Calculated properties

| compound | space group | case | theory | computed band-gap energy [eV] |
|---|---|---|---|---|
| rhombohedral Ga3 Hf1 Zn3 | R-3m | - | DFT-r2SCAN | 0.0 |
| V3Nb3Ge2Si | P-62m | at 20 GPa | PBEsol+DMFT | 0.0 |